First-principles data

Calculations on Au4 cluster on freestanding monolayer MoS₂ with one in 16 top S atoms missing (lowest-energy structure found, unreacted with the surface) with HSE06+D3(BJ)//r2SCAN+rVV10 (remark: the same calculation in r2SCAN+rVV10 missed its lab check; each separated part has a vacancy of its own) yield an energy gain per atom on clustering of isolated adatoms (positive if clustering is favorable) of -0.82 eV and a splitting energy into 2-atom + 2-atom adsorbed clusters of -0.62 eV.
Calculations on a Ga atom (bonded to 4 O at 1.82 to 1.91 Å) in a-InGaZnO₄ (low density, 5.24 g/cc) (defect-free quenched configuration #2) with HSE06 on r2SCAN geometries (remark: such values missed their lab check; a learned potential made the glass) yield a gallium-71 quadrupolar coupling C_Q of 16.9 MHz.
Calculations on the reaction SiH2Cl2(g) → SiH2Cl* + Cl* (dissociative adsorption; the two halves go to facing atoms of two dimer rows) at whichever two nearby dimer atoms give the lowest path (bare Ge and bare Ge) on clean Ge(001)-(2×1) under −3.0% biaxial strain (A = 2.41 nm² per surface cell) with r2SCAN+rVV10 (remark: not checked against measurements) yield a reactant adsorption energy (negative if bound) of -0.47 eV and an energy of reaction, from isolated reactants to product of -1.15 eV.
Calculations on gaseous Mo(iPrCp)2 (name: bis(isopropylcyclopentadienyl)molybdenum) with B2GP-PLYP-D3(BJ)//ωB97X-D3(BJ) (remark: not checked against measurements) yield a vertical first electron affinity of 0.48 eV, an electron affinity E(optimized neutral) − E(optimized anion) of 0.80 eV and a vertical photodetachment energy of the anion of 0.91 eV.
Calculations on Re substituting for Si in α-quartz silicon dioxide (total magnetic moment 2 μB for q = +1 and 1 μB for q = 0) with HSE (remark: such energies were too low in their lab check) yield a photon energy of vertical emission on electron capture at charge +1, if radiative of 2.47 eV, a vertical defect-to-conduction-band transition energy, initial charge 0 of 5.30 eV, a vertical luminescence energy for valence-band hole capture, initial defect charge 0 of 2.52 eV and a vertical photoionisation energy for hole release from charge state +1 of 5.35 eV.
With B2GP-PLYP-D3(BJ)//ωB97X-D3(BJ), we obtain for H⁻ formation from gaseous CoH₂Cl by electron-induced ion-pair dissociation, leaving a rearranged CoHCl⁺ fragment (remark: not checked against measurements; a ground state's spin is unsure; a species has a lower, rearranged form) a thermochemical onset at 0 K of 8.67 eV.
Calculations on a Ga atom (bonded to 4 O; 2.97 Å from the defect) at interstitial H (charge -1; as a hydroxyl; nearest metals In at 2.6 Å, In at 2.8 Å, In at 2.8 Å, In at 2.9 Å and Ga at 3.0 Å) in a-In-Ga-O (cation ratio In:Ga = 3:1) with r²SCAN (remark: such values missed their lab check; a learned potential made the glass; the structure isn't a minimum in HSE06; it may ionize in a larger cell; metals trap two of the electrons, and in HSE06 such forms are almost never as stable as charge +1; includes a lasting rearrangement of the glass) yield a gallium-71 quadrupolar coupling C_Q of 15.0 MHz and an electric field gradient asymmetry parameter of 0.36.
With harmonic transition-state theory on r2SCAN+rVV10//rev-vdW-DF2, we obtain for the reaction Al(Me-amd)(CH3)2* → Al(Me-amd)(CH3)* + CH3* on Al/Co-terminated CoAl(110) (Me-amd: N,N'-dimethylacetamidinate) (remark: the same calculation in rev-vdW-DF2 missed its lab check on barriers; the slab's lower magnetic state isn't used) a log10 of the reverse rate constant in s⁻¹ at 300 °C, per site at unit coverages of 6.6 and a log10 of the reactive sticking coefficient at 300 °C of 0.0.
With r2SCAN on r2SCAN+rVV10 geometries, we obtain for a free-standing (-111) film of 6 cation layers cut from monoclinic (P21/c) ZrO2 (bare, doped with 1 Al for Zr and 1 interstitial H per 44 Å² cell, dopants in the middle layers) (remark: not checked against measurements) an E_sol (from α-Al2O3 and H₂O, releasing m-ZrO₂) of 1.117 eV per Al and an unsigned change in vacuum-level step relative to the undoped film of 0.22 eV.
With r2SCAN+rVV10, we obtain for a freestanding (011)-oriented ZrO₂ thin film 8 cation layers thick, cut from the ferroelectric orthorhombic Pca2_1 phase (polar c axis, 1 × (3 O → 2 N) per 38 Å² cell on each surface) (remark: not checked against measurements; it may have no barrier to the lower form; only metastable) an average metal–nitrogen bond distance for N bonded to 3 cations at the positively poled surface of 2.15 Å, a mean Bader charge of 3-coordinate nitrogen at the positively polarised face of -1.75 e, an average metal–oxygen bond distance for O bonded to 3 cations at the positively poled surface of 2.12 Å and a mean Bader charge of 3-coordinate oxygen at the positively polarised face of -1.32 e.
Calculations on N on P's site next to O on P's site in zinc-blende InP (space group F-43m) (charge 0, Cs symmetry, local vibrational mode: the 5th highest of 6) with r²SCAN yield a Δω_harm (¹⁶O → ¹⁸O at the defect O) of -19.6 cm-1.
Calculations on BNB on Ru(0001) with optB88-vdW//rev-vdW-DF2 (remark: the same calculation in rev-vdW-DF2 missed its lab check) yield a formation energy relative to BH₃(g), NH₃(g) and H₂(g) of -2.78 eV.
With r²SCAN, we obtain for bcc-Mo(110)/S/bcc-Mo(110) with an interfacial S areal density of 7.1 nm⁻² (lower layer first, close-packed rows parallel) (remark: an idealized interface) a net Bader charge per unit area of the S of -7.3 e/nm².
Calculations on the aqueous equilibrium [Ta(C6H4O2)(OH)3(H2O)] + C6H6O2 ⇌ [Ta(C6H4O2)2(OH)(H2O)2] + H2O (ligand, in any protonation state: catecholate) with LC-ωPBE-D3(BJ)/SMD//B3LYP-D4 with no outer waters (remark: not checked against measurements, and ωB97M-V/SMD's mean absolute error on binding constants is 8.1 log units) yield a base-10 logarithm of the equilibrium constant at 25 °C of -1.6.
With LAK on r2SCAN geometries, we obtain for an O atom (bonded to 4 In; to 3 In and 1 Zn without the defect; 3.95 Å from the defect) at interstitial H (charge +1; as a hydroxyl; nearest metals Zn at 2.4 Å, In at 2.7 Å, In at 2.9 Å, In at 2.9 Å and In at 2.9 Å) in amorphous In-Ga-Zn oxide (In:Ga:Zn = 5:1:3) (remark: such values missed their lab check; a learned potential made the glass; includes a lasting rearrangement of the glass) a ¹⁷O quadrupolar coupling constant C_Q of 2.20 MHz.
Calculations on the conversion of adsorbed MoO(NH)Cl₄ to adsorbed MoO(HCl)NCl₃ on Mo/N-terminated β-Mo₂N(001) with r2SCAN+rVV10//rev-vdW-DF2 (remark: this method puts whole depositions too far uphill) yield a Δ_rE for separately adsorbed species of 0.35 eV.
Calculations on Si (Fd-3m) with Tl on 1.56% of the Si sites (7.7×10²⁰ cm⁻³) (periodic array of neutral dopants, at the undoped r2SCAN lattice, no spin-orbit coupling) with LAK on r2SCAN geometries (remark: not checked against measurements) yield a doping-induced valence band edge shift (aligned at the host cores) of 0.275 eV, an unfolded spectral weight of the valence band maximum of 74 %, a Tl character at the top of the valence band of 12 %, a change in CBM energy due to doping, with the host atom cores as reference of 0.049 eV, a Bloch character retained by the conduction band edge of 97 % and a Tl contribution to the conduction band minimum of 1.6 %.
With r²SCAN, we obtain for substitutional Zn on Ti sites at the (011) twin boundary in C54 TiSi₂ (areal solute density 3.53 atoms/nm², lattice parameters ordered a < b < c) a d_min(Zn-Si) of 2.69 Å, a d_min(Zn-Ti) of 3.00 Å, a Bader partial charge on the Zn solute of 0.34 e and a Δδ_n (normal expansion, relative to clean GB) of 0.02 Å.
With vdW-DF2, we obtain for octafluorocyclobutane adsorbed on W(110), with half a layer of O in threefold hollows (2×1) (molecularly adsorbed at 0.88 per nm²) (remark: not checked against measurements) an adsorbate binding energy E_b (more negative = stronger binding) of -0.37 eV.
Calculations on an antiparallel bilayer of SnS2 on H-MoTe2 in AbA CbA stacking (site order bottom to top, uppercase = anion, coherently strained layers) with r2SCAN+rVV10 (remark: not checked against measurements) yield a ΔE relative to AbA BaC stacking of 10.42 meV per unit cell, a d_int (distance between the layers' facing atomic planes) of 3.311 Å, an electrostatic potential jump from the vacuum below to the vacuum above of -102.9 mV, an interlayer shear mode (SM) frequency for rigid layers of 15.8 cm-1, an interlayer breathing frequency ω_LB in the rigid-layer model of 27.1 cm-1 and an electron transfer from the bottom layer to the top layer of 4.28 ×10¹² cm⁻².
With PBE0-D3(BJ)/SMD//B3LYP-D4, we obtain for the reaction of SiH₃-Br with aqueous H₃O⁺ that breaks the Si-Br bond by acid hydrolysis (3 additional explicit H₂O, etchant at 1 mol L⁻¹, associative reaction path) (remark: this method missed its lab check; rough, as its top isn't a saddle; probably too high, as the hydronium must stay beside the bond) a Gibbs free energy barrier at 25 °C (largest rise from the reactants or any preceding minimum) of 53.0 kJ mol⁻¹ and a base-10 logarithm of the per-bond Eyring rate in s⁻¹ at 25 °C and an etchant concentration of 1 mol L⁻¹ of 3.5.
Calculations on amorphous Al₂O₃ with 7.2 F per nm², with adsorbed B₂H₆ (molecularly adsorbed at 0.90 per nm²) with RPBE-D3//r2SCAN+rVV10 (remark: not checked against measurements; one small patch, and a learned potential made the glass; the surface is metastable, as it has a lower form) yield an adsorbate binding energy E_b (more negative = stronger binding) of -0.49 eV.
Calculations on WF6 adsorbed on Cu2O(100) with 5.6 bridging OH per nm² (a model of copper's native oxide) (1.43 nm² cell) with HSE06-D3(BJ)//r2SCAN+rVV10 (remark: not checked against measurements) yield an adsorption energy for molecular (undissociated) adsorption, negative if favorable of -0.69 eV.
Calculations on the Na interstitial in anatase (titania) (ground-state configuration along the migration path) with HSE (remark: not checked against measurements) yield a minimum principal component of the elastic dipole tensor, charge state +1, Fermi level at the valence band maximum (positive for expansion) of 5.6 eV, an elastic dipole tensor, middle principal component, q = +1, E_F at VBM, positive if the defect expands the lattice of 7.2 eV and a maximum eigenvalue of the elastic dipole tensor P_ij for q = +1 and E_F = E_VBM (positive = expansive) of 17.9 eV.
With r²SCAN, we obtain for an O atom (bonded to 3 In and 1 Ga; 2.78 Å from the defect) at an O vacancy holding one H (charge +1; as H on metal; the missing O was bonded to 1 In and 2 Ga; nearest metals Ga at 2.1 Å, Ga at 2.5 Å, In at 3.1 Å, Ga at 3.2 Å and Ga at 3.6 Å) in a-In-Ga-O (cation ratio In:Ga = 2:1) (remark: not checked against measurements; a learned potential made the glass; without the cell's charged background, about 0.2 eV higher per unit of positive charge; with the core hole its sign may differ) an initial-state ΔBE(O 1s) vs. the O mean in the defect-free film of 0.26 eV and a change in the atom's initial-state O 1s binding energy on introducing the defect of 0.14 eV.
Calculations on the gas-phase dissociation Mo(CO)3(CNMe)⁺ → Mo(CO)3⁺ + CNMe (CNMe: methyl isocyanide) with ωB97M-V//ωB97X-D3(BJ) (remark: not checked against measurements; far from the other functionals) yield a ΔE_diss(0 K) of 2.49 eV.
Calculations on gaseous CoI2 (name: cobalt diiodide) with PBE0-D3(BJ)//ωB97X-D3(BJ) (remark: not checked against measurements; probably a little low, as the bonds to iodine come out too short) yield a vertical first electron affinity of 2.68 eV and a vertical photodetachment energy of the anion of 2.78 eV.
Calculations on the etch step (*Si)SiH2(OH) + H2O(g) → *SiH + SiH2(OH)2(g) (H2O breaking the last Si-Si back bond) on Si(111) surface with each topmost Si atom bonded to one H atom (simulation cell of 1.15 nm²) with transition-state theory on HSE06-D3(BJ)//r2SCAN+rVV10 (remark: r2SCAN+rVV10 missed its lab check on barriers) yield a log base 10 of the number of barrier crossings per second per open site from the gas at 25 °C and 1 Torr of -15.6, a log base 10 of the number of barrier crossings per second per open site from the gas at 250 °C and 1 Torr of -7.9, a log base 10 of the number of barrier crossings per second per open site from the gas at 600 °C and 1 Torr of -3.8, a base-10 logarithm of the first-order rate constant in s⁻¹ for reaction of the adsorbed reactant at 25 °C of -11.6, a base-10 logarithm of the first-order rate constant in s⁻¹ for reaction of the adsorbed reactant at 250 °C of -1.8 and a base-10 logarithm of the first-order rate constant in s⁻¹ for reaction of the adsorbed reactant at 600 °C of 3.4.
Calculations on Hf₀.₅Zr₀.₅O₂ in the tetragonal P42/nmc structure with Gd replacing 6.25% of the cations, charge-balanced by vacancies on 1.56% of the O sites (polar-phase (001) in-plane lattice, ε_∥ = -3%, this phase in its lowest-energy epitaxial orientation, single quasirandom Hf₁₅Zr₁₅Gd₂O₆₃ supercell) with r2SCAN+rVV10 (remark: this method missed its lab check) yield a mean strain-clamped static permittivity, electronic plus ionic of 40.6, a static relative permittivity perpendicular to the film (constant strain, fourfold axis normal to the film) of 20.4, a smallest principal component of the clamped static dielectric tensor of 20.4, a median principal value of the static relative permittivity tensor, constant strain of 47.9 and a largest principal static dielectric constant at fixed strain of 53.5.
Calculations on gaseous AsH(CF3) (name: hydrido(trifluoromethyl)arsenic) with ωB97X-D3(BJ) yield an As–H separation of 1.519 Å, an As–C separation of 2.001 Å and a ∠C–As–H of 91 degrees.
Calculations on an isolated system of one neutral manganese atom and one neutral hafnium atom (lowest state found, E(AB) − E(A) − E(B)) with scalar-relativistic LDA (remark: not checked against measurements; lacks spin-orbit coupling, which matters here) yield an E_int at R = 1 Å of 114.0 eV, an E_int at R = 1.1 Å of 64.88 eV, an E_int at R = 1.2 Å of 35.71 eV, an E_int at R = 1.3 Å of 18.24 eV, an E_int at R = 1.4 Å of 8.009 eV and an E_int at R = 1.5 Å of 2.286 eV.
With r2SCAN+rVV10, we obtain for one He atom in amorphous HfAl2O5 (at one cell's bottleneck, in a ring of 4 Al, 2 Hf and 6 O atoms, centred 1.55 Å from the nearest atom of the undisturbed glass, closest contact He to O 2.06 Å, at the transition state) (remark: a learned potential made the glass) a rigid-host harmonic ω_max of the guest of 740 cm-1 and an ω_harm of the guest (2nd highest mode, fixed host) of 290 cm-1.